Formula; Symmetry; Method; Result
MnAlPaO5; C2/c; r2SCAN+U; "electron density of states mass 34 m_e; effective density of conduction states at 300 K 5e+21 per cm³; distance to the next conduction band of its spin 0.01 eV; hole mass 2.3 m_e; hole density of states mass 3.4 m_e; effective density of valence states at 300 K 1.6e+20 per cm³"
ZrBr4; C2/c; r2SCAN+rVV10; "electron density of states mass 4.0 m_e; effective density of conduction states at 300 K 2e+20 per cm³; distance to the next conduction band 0.00 eV; hole mass 1.7 m_e; hole density of states mass 2.0 m_e; effective density of valence states at 300 K 7.2e+19 per cm³"
VF3·3H2O; R3m; r2SCAN+U+rVV10; "electron density of states mass 27 m_e; effective density of conduction states at 300 K 3.5e+21 per cm³; distance to the next conduction band of its spin 1.23 eV; hole density of states mass 42 m_e; effective density of valence states at 300 K 6.7e+21 per cm³; distance to the next valence band of its spin 0.00 eV"
CaPrO(BO3); Pnma; r2SCAN; "electron density of states mass 0.63 m_e; effective density of conduction states at 300 K 1.3e+19 per cm³; distance to the next conduction band 0.27 eV; hole mass 1.9 m_e; hole density of states mass 2.1 m_e; effective density of valence states at 300 K 7.6e+19 per cm³"